DFT results

borophosphosilicate glass with three B and two P to 14 Si (modelled as Si28B6P4O75), one HF molecule, at one cell's bottleneck, in a ring of 8 Si, 2 B and 10 O atoms, centred 2.28 Å from the nearest atom of the undisturbed glass, closest contact H to O 1.49 Å
functional: r²SCAN+rVV10
remark: the glass is a bond-switching model; for the intact gas, which may also react with the glass
diffusion jump length λ: 4.3 Å
maximum net displacement of a glass atom in the jump over the barrier: 0.3 Å
hopping barrier for that one jump from its shallower minimum, using coarser settings: 0.40 eV
single-jump Ea from the more stable side (coarser settings): 0.57 eV

low-density SiO2 glass, one CO2 molecule, single-cell bottleneck, ring: 12 Si + 12 O, centre to nearest atom of unperturbed glass: 2.91 Å, shortest contact: O–O 2.93 Å
functional: r²SCAN+rVV10
remark: the glass is a bond-switching model; one of the path's saddles is unconfirmed, so the barrier may be too low; the top is approximate, as no saddle converged
diffusion jump length λ: 1.6 Å
maximum net displacement of a glass atom in the jump over the barrier: 0.5 Å
hopping barrier for that one jump from its shallower minimum, using coarser settings: 0.01 eV
single-jump Ea from the more stable side (coarser settings): 0.09 eV

amorphous SiOC (9 at.% C, no H, modeled as Si42C10O64), one N2 molecule, diffusion bottleneck of a single cell, in an Si7O7 ring, centered 2.31 Å from the closest atom of the guest-free glass, closest contact d(N–O) = 2.52 Å
functional: r²SCAN+rVV10
remark: the glass is a bond-switching model; for the intact gas, which may also react with the glass
diffusion jump length λ: 9.7 Å
maximum net displacement of a glass atom in the jump over the barrier: 0.0 Å
hopping barrier for that one jump from its shallower minimum, using coarser settings: 1.06 eV
single-jump Ea from the more stable side (coarser settings): 1.07 eV

organosilicate glass (SiCOH) with CH3/Si = 1 (Si22C22O33H66 model), one Xe atom, at one supercell's bottleneck, with a closest Xe–H contact of 2.77 Å and its centre 1.92 Å from the nearest atom of the empty host
functional: r²SCAN+rVV10
remark: the glass is a bond-switching model
diffusion jump length λ: 6.1 Å
maximum net displacement of a glass atom in the jump over the barrier: 2.6 Å
hopping barrier for that one jump from its shallower minimum, using coarser settings: 0.66 eV
single-jump Ea from the more stable side (coarser settings): 1.12 eV

hydrogen-containing amorphous carbon (36 at.% H, cell formula C96H54), one triplet O2 molecule, bottleneck of one supercell, 23-atom C ring, centered 1.54 Å from the nearest atom of the pristine host, shortest guest–host distance 2.02 Å for O···H
functional: r²SCAN+rVV10
remark: the glass is a bond-switching model; the search can miss sites where the gas takes an electron or reacts; the top is approximate, as no saddle converged
diffusion jump length λ: 7.9 Å
maximum net displacement of a glass atom in the jump over the barrier: 0.2 Å
hopping barrier for that one jump from its shallower minimum, using coarser settings: 1.31 eV
single-jump Ea from the more stable side (coarser settings): 1.34 eV

amorphous SiO2 with one OH group to six Si (modelled as Si36O75H6), one H2 molecule, at one cell's bottleneck, in a ring of 11 Si and 11 O atoms, centred 2.32 Å from the nearest atom of the undisturbed glass, closest contact H to O 2.25 Å
functional: r²SCAN+rVV10
remark: the glass is a bond-switching model
diffusion jump length λ: 2.8 Å
maximum net displacement of a glass atom in the jump over the barrier: 0.3 Å
hopping barrier for that one jump from its shallower minimum, using coarser settings: 0.13 eV
single-jump Ea from the more stable side (coarser settings): 0.23 eV

Si27C18O45H54 model of porous organosilicate glass (SiCOH) with two methyls for every three silicon atoms, one H2O molecule, at one supercell's bottleneck, with a closest H–O contact of 2.08 Å and its centre 2.9 Å from the nearest atom of the empty host
functional: r²SCAN+rVV10
remark: the glass is a bond-switching model; a lower path may be missing
diffusion jump length λ: 6.3 Å
maximum net displacement of a glass atom in the jump over the barrier: 0.1 Å
hopping barrier for that one jump from its shallower minimum, using coarser settings: 0.08 eV
single-jump Ea from the more stable side (coarser settings): 0.19 eV

hydrogenated amorphous silicon carbonitride (SiCN:H) with 39% H (modelled as Si36N22C28H54), one H2O molecule, at one cell's bottleneck, centred 2.03 Å from the nearest atom of the undisturbed glass, closest contact H to H 1.46 Å
functional: r²SCAN+rVV10
remark: the glass is a bond-switching model; for the intact gas, which may also react with the glass
diffusion jump length λ: 2.2 Å
maximum net displacement of a glass atom in the jump over the barrier: 0.3 Å
hopping barrier for that one jump from its shallower minimum, using coarser settings: 0.00 eV
single-jump Ea from the more stable side (coarser settings): 0.13 eV

amorphous SiOCN with 11% H (modelled as Si40O40N18C10H14), one NO molecule, at one cell's bottleneck, in a ring of 7 Si, 2 N and 5 O atoms, centred 1.8 Å from the nearest atom of the undisturbed glass, closest contact N to O 2.40 Å
functional: r²SCAN+rVV10
remark: the glass is a bond-switching model; the search can miss sites where the gas takes an electron or reacts
diffusion jump length λ: 6.5 Å
maximum net displacement of a glass atom in the jump over the barrier: 0.1 Å
hopping barrier for that one jump from its shallower minimum, using coarser settings: 1.90 eV
single-jump Ea from the more stable side (coarser settings): 1.94 eV

fluorinated silica glass (SiOF) at 7 at.% F (simulated as Si36F8O68), one NH3 molecule, diffusion bottleneck of a single cell, in an Si8O8 ring, centered 1.71 Å from the closest atom of the guest-free glass, closest contact d(H–O) = 2.15 Å
functional: r²SCAN+rVV10
remark: the glass is a bond-switching model; a lower path may be missing
diffusion jump length λ: 2.5 Å
maximum net displacement of a glass atom in the jump over the barrier: 1.1 Å
hopping barrier for that one jump from its shallower minimum, using coarser settings: 0.06 eV
single-jump Ea from the more stable side (coarser settings): 0.82 eV

organosilicate glass (SiCOH) with 25% of the bridging O atoms replaced by CH2 (Si32C16O48H32 supercell), one NO molecule, diffusion bottleneck of a single cell, in an Si7O7 ring, centered 2.4 Å from the closest atom of the guest-free glass, closest contact d(N–O) = 2.57 Å
functional: r²SCAN+rVV10
remark: the glass is a bond-switching model; the search can miss sites where the gas takes an electron or reacts
diffusion jump length λ: 4.8 Å
maximum net displacement of a glass atom in the jump over the barrier: 0.2 Å
hopping barrier for that one jump from its shallower minimum, using coarser settings: 0.41 eV
single-jump Ea from the more stable side (coarser settings): 0.52 eV